First-principles data

r2SCAN meta-GGA predicts that the (110) surface of CaHfSiO5 [C2/c] (ending in O over CaSiO, O and O) has a filled surface states above valence top of 1.15 eV and a tensile surface stress averaged over directions of -1.9 N/m. r2SCAN meta-GGA gives the random-alloy phase of Nb1.25V0.75O5 [C2/c] a mixing energy of 13.3 meV/atom, an interaction parameter of 0.198 eV per shared site, a density of 4.88 g/cm³ and a volume above Vegard's law of 0.5 %. r²SCAN+rVV10 gives a β-plumbous oxide(100) slab (top layer Pb, then O, from the bulk band edges) an ionization energy of 5.0 eV. HSE06 hybrid DFT gives a Ba3Se4I2(110) slab [C2/c] (top layer I, then Se, from the bulk band edges) an electron affinity of 3.3 eV.